Computed values

PW91 run on MoReS2Se2 in P3m1 finished: computed band gap = 0.00 eV
HSE run on CaH2O2 in P-3m1, +4.5% biaxial strain in the (0001) plane finished: computed band gap = 5.55 eV
GGA-PBEsol run on ordered Mg0.5Zn0.5Al2O4 in F-43m finished: computed band gap = 4.22 eV
r²SCAN run on Sn2In3Ni3 in Pm, on the lattice of Ni3Ag3Sn2 finished: computed band gap = 0.00 eV
PBEsol0 run on NaLiSe in P4/nmm finished: computed band gap = 4.10 eV
HSE06@PBE run on zincblende Si0.5Ge0.5 finished: computed band gap = 1.08 eV [measured: Si0.5Ge0.5 (alloy, amorphous): optical gap 1.45 eV (film, hydrogenated a-Si,Ge:H, about 50 at.% Ge, glow discharge, Tauc plot)]
optB88-vdW run on Sn4CuAu3 in C2/m, -2% biaxial strain in the (001) plane finished: computed band gap = 0.00 eV
LDA run on ordered Zr0.75Ti0.25S2 in Pmm2 finished: computed band gap = 0.74 eV